First-principles data

double perovskite Sr$_2$GdRuO$_6$, neutral strontium on the gadolinium site, 40-atom cell, from the pure elements; HSE06 (remark: not the ground state; doubtful: it includes the strain energy of another functional's geometry); defect formation energy 4.38 eV
normal spinel MgAl$_2$O$_4$; MS-PBEl; calculated widest DOS gap near the Fermi level E$_F$ 5.781 eV; calculated E$_{LUMO}$ − E$_{HOMO}$ 5.781 eV
Nb$_3$Pd [Cmmm]; PBEsol; calculated E$_{gap}$ 0.00 eV
orthorhombic gersdorffite (NiAsS), (010) surface, 16.8 Å film; PBEsol; surface formation energy 0.81 J/m²
AgAlSiTe4 [I-4]; MACE-MPA-0 (machine-learned potential); volume per atom 32.1 Å^3/atom
ScInGaAlAs$_4$ [Pm]; SevenNet-l3i5 (machine-learned potential); max. Γ phonon freq. (computed cell) 310.0 1/cm; enthalpy of mixing ΔH$_{mix}$ from the Amm2 end members In$_2$GaAlAs$_4$ and Sc$_2$GaAlAs$_4$ -16.71 meV per atom
RhPt [R-3m], (10-11) surface, 9.4 Å film; PET-MAD-S 1.6 (machine-learned potential); surface formation energy 2.15 J/m²
ScGaAl4N6 [P3m1], neutral Al vacancy (site 3 of 4), 36-atom cell; r2SCAN; net μ$_{spin}$ per cell 3 μB; largest local spin magnetic moment μ$_{spin}$ 0.587 μB
Ge2Sb4SeTe7 [Cm], Sn substituting for Sb (site 1 of 4), 1 in 12; r2SCAN+rVV10; a 7.278 Å; unit-cell edge length b 4.217 Å; unit-cell edge length c 27.74 Å; average distance from the impurity site to the 6 nearest atoms 3.109 Å; volume change per atom -0.606 %
BaAuIn$_2$Ge [I4mm], neutral indium on the gold site, 25-atom cell, from the pure elements; PBEsol; defect formation energy 0.95 eV
Pd$_2$CoNiSb$_8$ [P$\bar{1}$]; LDA (remark: doubtful: it includes the strain energy of another functional's geometry); formation energy per atom -0.19 eV per atom
Ti2TaNb3 [P-1], (010) surface, 5.3 Å film; r2SCAN; electron work function 3.68 eV
HfZr$_2$N [Cmc2$_1$], neutral hafnium vacancy defect, 32-atom cell, from the pure elements; r2SCAN; defect formation energy 4.02 eV
FeIr$_2$ [P$\bar{3}$m1]; HSE06; net magnetic moment μ 1.18 μ_B/atom
CuGaSn [R$\bar{3}$m], (11$\bar{2}$0) surface, 10.7 Å film; HISS; calculated E$_{gap}$ 0.00 eV
Hf$_2$TaSSe$_5$ [Cm], free-standing 2D crystal, 1 layer; HSE06+D3(BJ) (remark: doubtful: it includes the strain energy of another functional's geometry); formation energy per atom -1.17 eV per atom